DFT results

crystal	symmetry	method	remark	enthalpy of mixing ΔH_mix from the Fm-3m end members PbS and CdS [meV/atom]
PbCdS2	P4/mmm	DFT (LDA)	doubtful: it includes the strain energy of another functional's geometry	74.66
Cd3PbS4	Pm-3m	DFT-r2SCAN	doubtful: it includes the strain energy of another functional's geometry	58.17